{"compound": "Sc3In2GaN6", "space_group": "C2", "method": "GGA-PBE", "enthalpy of mixing ΔH_mix from the C2 end members ScInN2 and ScGaN2 [meV atom⁻¹]": 11.11}